First-principles data

Calculations on RuRh5Al6 (Immm, No. 71) with GGA-PBEsol yield a bulk modulus of 215 GPa. With HSE06 hybrid DFT, we obtain for IrRh2In4 (R-3m, No. 166) a theoretical band gap of 0.0 eV. Calculations on a neutral Ge vacancy in LaZrGe (P4/nmm, No. 129) (24-site supercell) with r2SCAN+D3(BJ)+SOC yield a density of states within about 0.4 eV of the Fermi level of 1.125 states/eV per atom. With PET-MAD-S 1.6 (machine-learned potential), we obtain for Mg4ZnHg3F8 (R-3m) a volume of 17 Å³/atom. Calculations on the (010) surface of Al5NAs4 (Cm) (3.8 Å film) with DFT-LDA (remark: doubtful: it includes the strain energy of another functional's geometry) yield a surface energy of 0.7 J/m2. With rVV10, we obtain for Y2O2BrI (P4mm, No. 99) (remark: without LO-TO splitting) a highest zone-center phonon frequency of 511 cm-1. With HSE06+D3(BJ), we obtain for a Ga atom occupying a Sb lattice site (3-fold site) in Sb2AsS2 (C2/m, No. 12) (on 1 of 12 sublattice sites) a theoretical widest gap near the Fermi level of 1.018 eV and a theoretical gap between filled and empty levels of 1.018 eV. Calculations on a (010) film of LaYIrGa (about 10 Å thick (on the ordered crystal's own axes)) with GGA-PBEsol yield a density of states within about 0.2 eV of the Fermi level of 0.828 states/eV per atom. Calculations on a neutral Sb vacancy (site 1 of 2) in In7PAs4Sb2 (R3m, No. 160) (42-site supercell) with GGA-PBEsol (remark: doubtful: it relaxed to a cell whose proportions differ from the given one's by over 8%) yield a theoretical gap between filled and empty levels of 0.000 eV. With GGA-PBEsol, we obtain for Hf4IrAu (P4/mmm, No. 123) (remark: without LO-TO splitting) a highest zone-center phonon frequency of 176 cm-1. Calculations on the (010) surface of MgCoGa2 (P21/c) (7.1 Å film) with TM (remark: doubtful: the average over energy may be far from the value at the Fermi level itself, and can even change the other way) yield a density of states within about 0.2 eV of the Fermi level of 0.636 states/eV per atom. With r2SCAN meta-GGA, we obtain for a neutral Sb-on-Pd antisite defect (site 1 of 4) in Cr2Pd9Sb (P4/mmm, No. 123) (24-atom host supercell, chemical potentials taken from the elemental phases) a formation energy of 2.3 eV. With r2SCAN+rVV10, we obtain for a Ta atom occupying a Sn lattice site in SnSb2Te4 (R-3m, No. 166) (on 1 of 4 sublattice sites) a net spin moment of the cell of 3 μB and a largest spin moment on one atom of 1.713 μB. Calculations on S substituting for Br in a sheet of LaBrI2 (1 in 8) with r2SCAN meta-GGA yield an electron affinity of 5.8 eV. With HISS, we obtain for a neutral Ir vacancy (14-fold site) in Mg2Ta2Ir3 (R-3m, No. 166) (28-site supercell) a density of states within about 0.4 eV of the Fermi level of 0.345 states/eV per atom. Calculations on La2Rh2In(100) surface (P4/mbm, No. 127) (7.6 Å slab) with GGA-PBEsol yield a surface energy of 1.1 J/m2. Calculations on a neutral Hf vacancy (15-fold site) in Hf5AlSn2 (C2/c, No. 15) (32-site supercell) with r2SCAN+SOC yield a density of states within about 0.4 eV of the Fermi level of 0.769 states/eV per atom. Calculations on Ta substituting for W (next to 8 W) in W3Mo (Fm-3m) (1 in 24) with BEEF-vdW (remark: doubtful) yield a density of states within about 0.4 eV of the Fermi level of 0.543 states/eV per atom. With r2SCAN+rVV10+SOC, we obtain for Pb2STe(11-20) surface (R3m, No. 160) (6.4 Å slab) an ionization energy of 4.8 eV. With rev-vdW-DF2, we obtain for MgHg2O3 (P1) (remark: doubtful) a hole mass (harmonic mean over directions) of 1.648 m_e. With vdW-DF, we obtain for Sb substituting for W in BaWO4 (C2/c) (1 in 4) a net spin moment of the cell of 1 μB and a largest spin moment on one atom of 0.189 μB. Calculations on TlHF2 (I4/mcm, No. 140) with GGA-PBEsol yield a mean electron effective mass of 0.35 m_e. Calculations on an atomically thin sheet of YHBrI (P-3m1, No. 164) (2 layers thick) with DFT-LDA yield a hole mass (harmonic mean over directions) of 1.028 m_e. Calculations on Ga substituting for Al in Fe2Al3Si (Fd-3m) (1 in 12) with HSE06 hybrid DFT yield a substitution energy of 0.4 eV.